First-principles data

gas-phase conversion of NbBr5 to Nb(SiHCl2)Br4 via silylation by SiH2Cl2 with release of HBr / ωB97M-V//ωB97X-D3(BJ) (remark: not checked against measurements; an atom bridges the metal and another atom in the product) / ΔH_rxn at 298 K: 75.5 kJ mol⁻¹ / Gibbs free energy of reaction at 100 °C and 1 bar: 80.7 kJ mol⁻¹ / Gibbs free energy of reaction at 200 °C and 1 bar: 82.5 kJ mol⁻¹ / Gibbs free energy of reaction at 300 °C and 1 bar: 84.3 kJ mol⁻¹ / Gibbs free energy of reaction at 400 °C and 1 bar: 86.1 kJ mol⁻¹
interstitial F in amorphous Ga-Zn oxide (Ga:Zn = 5:1), at a site where it rests at charge -1 as a fluoride ion, with F bonded to Ga at 1.96 Å, Ga at 2.03 Å, Fermi level at the conduction band minimum, against ½F2 / DD-PBE0 (remark: a learned potential made the glass; not checked against measurements; one site in one model; includes a lasting rearrangement of the glass) / E_f (q = -1): -4.07 eV